Simulation summary

Q: What does PBEsol give for Ga2AlSbAs2 (space group Cm)?
A: The mean electron mass is 0.04 m_e.

Task: estimate the r²SCAN result for Ag2ZnTiTe4 (space group I-4).
Answer: mean electron mass 0.65 m_e

Task: estimate the r²SCAN result for Cs3SbF6 (space group R3) (remark: doubtful: two programs disagree under PBEsol).
Answer: mean electron mass 1.30 m_e

Q: What does HSE06 give for In2Ga4PBi5 (space group P3m1) (remark: doubtful: the gap is so narrow that the bands may be inverted)?
A: The mean electron mass is 0.16 m_e.

Task: estimate the LDA result for Tl2ZrBr6 (space group R-3).
Answer: mean electron mass 1.44 m_e

Q: What does SCAN+rVV10 give for NaBiSSe (space group R3m)?
A: The mean electron mass is 0.21 m_e.

Task: estimate the r²SCAN result for Ag3C3N3TeS2 (space group Cm).
Answer: mean electron mass 0.52 m_e

Task: estimate the LDA+U+SOC result for GdSH (space group P6_3/mmc).
Answer: mean electron mass 0.21 m_e

Task: estimate the r²SCAN result for Ag2GeTe3 (space group Cmc2_1) (remark: doubtful: the gap is so narrow that the bands may be inverted).
Answer: mean electron mass 0.06 m_e

Q: What does PBEsol give for Ba2MgO2I2 (space group I4/mmm)?
A: The mean electron mass is 0.94 m_e.

Task: estimate the LDA result for LaBiO2Te (space group I4mm).
Answer: mean electron mass 0.17 m_e

Task: estimate the PBEsol result for Pb2AlNbO6 (space group Pmm2) (remark: doubtful).
Answer: mean electron mass 1.21 m_e

Task: estimate the r²SCAN+D3(BJ) result for Ba2As2O7 (space group Imma).
Answer: mean electron mass 0.33 m_e

Q: What does WC give for MgCu2SiS2Se2 (space group C2)?
A: The mean electron mass is 0.17 m_e.

Task: estimate the LDA result for SrPbSb2O4Cl2 (space group Amm2).
Answer: mean electron mass 0.58 m_e

Task: estimate the PBEsol result for YCuSTe (space group R-3m).
Answer: mean electron mass 0.48 m_e

Q: What does r²SCAN give for Rb2GaF5 (space group P4/mmm)?
A: The mean electron mass is 0.57 m_e.

Task: estimate the r²SCAN result for MgZn4Se3Te2 (space group Cm).
Answer: mean electron mass 0.14 m_e

Q: What does r²SCAN give for InAlO3 (space group R3c)?
A: The mean electron mass is 0.31 m_e.

Task: estimate the PBEsol result for Zn2Zr3O8 (space group C2/m).
Answer: mean electron mass 0.68 m_e

Q: What does PBEsol+D3(BJ) give for MgSiS3 (space group R-3)?
A: The mean electron mass is 0.47 m_e.

Task: estimate the PBEsol result for CaPbHf2O6 (space group Imm2).
Answer: mean electron mass 0.52 m_e

Q: What does r²SCAN give for AgScSnO4 (space group I-4)?
A: The mean electron mass is 0.55 m_e.

Task: estimate the TASK result for Na2InAsI6 (space group R3).
Answer: mean electron mass 0.51 m_e

Q: What does HISS give for Cd2AsCl (space group I-42d)?
A: The mean electron mass is 0.16 m_e.

Q: What does r²SCAN give for K4NiSb2S8 (space group P-1)?
A: The mean electron mass is 1.50 m_e.

Task: estimate the r²SCAN result for Cs2AuI (space group R-3m).
Answer: mean electron mass 0.43 m_e

Task: estimate the r²SCAN+rVV10 result for Pb3Hg2Se5 (space group R3m).
Answer: mean electron mass 0.16 m_e

Q: What does r²SCAN give for KRbAg2O4 (space group Amm2)?
A: The mean electron mass is 1.29 m_e.

Task: estimate the r²SCAN+D3(BJ)-ATM result for K3YNb2O8 (space group P-3m1).
Answer: mean electron mass 1.03 m_e

Task: estimate the PBEsol result for Sb2SO6 (space group C2/c).
Answer: mean electron mass 0.75 m_e

Task: estimate the LAK result for CsScSe2 (space group R-3m).
Answer: mean electron mass 0.55 m_e